Compound	Symmetry	Case	Method	Result
Ba2MgSeO6	Fm-3m	+2.4% (001) biaxial strain, out-of-plane dimension fixed	HSE06	computed smallest valence-to-conduction band gap at the same k-point 2.284 eV; median energy of optical excitations 10.85 eV
Cd3HgSe4	Amm2	-	HSE06	computed smallest valence-to-conduction band gap at the same k-point 0.988 eV